First-principles data

r²SCAN run on a-InGaZnO4 obtained at a quenching rate of 3 K ps⁻¹, O atom (bonded to 1 In, 1 Ga and 1 Zn; to 2 In, 1 Ga and 1 Zn without the defect; 3.17 Å from the defect) at interstitial H (charge +1; as a hydroxyl; nearest metals Zn at 2.4 Å, In at 2.6 Å, In at 2.7 Å, Zn at 2.9 Å and Zn at 3.0 Å) (remark: not checked against measurements; a learned potential made the glass; without the cell's charged background, about 0.2 eV higher per unit of positive charge; with the core hole its sign may differ) finished: initial-state O 1s binding energy relative to the average for oxygen in the defect-free film = -0.26 eV, defect-induced initial-state shift in the O 1s binding energy of the same atom = -0.46 eV
r²SCAN run on amorphous multicomponent oxide with In, Ga and Zn cations in a mole ratio of 5:1:6, O atom (bonded to 1 In, 1 Ga and 2 Zn; 2.72 Å from the defect) at an O vacancy holding one H (charge -1; as H on metal; the missing O was bonded to 2 In and 2 Zn; nearest metals Zn at 2.0 Å, Zn at 2.1 Å, In at 2.1 Å, In at 2.3 Å and In at 3.7 Å) (remark: not checked against measurements; a learned potential made the glass; metals trap two of the electrons, and in HSE06 such forms are almost never as stable as charge +1; includes a lasting rearrangement of the glass; without the cell's charged background, about 0.2 eV higher per unit of positive charge; with the core hole its sign may differ) finished: initial-state O 1s binding energy relative to the average for oxygen in the defect-free film = 0.52 eV, defect-induced initial-state shift in the O 1s binding energy of the same atom = -0.03 eV